Calculated properties

We ran HSE06 on an Ir-for-Pt substitution (IrPt) (next to 4 Pt and 8 W) in orthorhombic Pt1 W1 (Amm2, #38) (1 in 18) and found that its ΔE_sub is 0.05 eV.